First-principles data

DD-r2SCAN predicts that the Va(O) defect in monoclinic HfO₂ (space group P2₁/c) (on the O site with 4 Hf neighbours at a mean 2.20 Å, net spin 1 μB at charge +1 and 0 μB at charge 0, in a metastable form at charge +1) (remark: such values missed their lab check) has a vertical emission energy for radiative electron capture at charge state +1 of 1.37 eV and an E_opt (vertical), electron photoionization to the conduction band from charge 0 of 3.42 eV.